DFT results

PBE gives a sheet of MoTe2 (two layers, parallel, Te over a hollow) (remark: doubtful) an IP of 4.75 eV.
LDA predicts that a 2D form of ordered GaSe0.5S0.5 (two stacked monolayers, same orientation, sulfur over hollow sites) (remark: doubtful) has an IP of 5.58 eV.
PBE predicts that a sheet of GeBi2Te4 (two layers, parallel, Te over a deeper Te) has an IP of 4.63 eV.
LDA predicts that a 2D form of GeC (bilayer, 180° twist, C above a hollow site) has an IP of 5.25 eV.
r2SCAN gives a 2D form of BiSbTe3 (double layer, interlayer rotation 180°, Te–Te eclipsed across the interface) (remark: doubtful) an IP of 5.11 eV.
HSE06@PBE predicts that a 2D form of InS has an IP of 6.94 eV.
PBE+D3(BJ) gives a sheet of WS2 (two layers, turned 180°, S over a hollow) an IP of 5.29 eV.
PBE+D3(BJ) gives a sheet of Bi2SeTe2 (two layers, turned 180°, Te over Se) (remark: doubtful) an IP of 5.68 eV.
HSE06 predicts that a 2D form of WSeTe (remark: doubtful) has an IP of 5.66 eV.
HSE06@PBE gives a sheet of WSSe (two layers, turned 180°, S over Se) (remark: doubtful) an IP of 4.53 eV.
rev-vdW-DF2 gives a 2D form of WTe2 (bilayer, 180° twist, Te on top of W) an IP of 4.91 eV.
PBE+D3(BJ) gives a 2D form of MoSSe (two stacked monolayers, same orientation, sulfur over hollow sites) (remark: doubtful) an IP of 4.40 eV.
r2SCAN+rVV10 gives a 2D form of PtSe2 an IP of 5.97 eV.
rev-vdW-DF2 predicts that a sheet of MoSeTe (two layers, turned 180°, Te over a hollow) (remark: doubtful) has an IP of 5.79 eV.
LDA predicts that a 2D form of InTe (bilayer, 180° twist, Te above a hollow site) has an IP of 5.10 eV.
r2SCAN+rVV10 predicts that a 2D form of SnS2 (bilayer, 0° twist, S over deeper-lying S) has an IP of 7.06 eV.